1. OH-terminated m-ZrO2(-111) (4.5 bridging OH nm⁻²), surface Zr atom (bonded to 6 O and H; 1.6 Å below the adsorbate-free surface's top heavy atom) beside intact adsorbed SiHMe3, coverage 0.75 × 10¹⁴ cm⁻²: r²SCAN on r²SCAN+rVV10 geometries Bader charge of Zr (ground state) 2.61 e, Bader charge of Zr (with the core hole, counting its charge) 2.67 e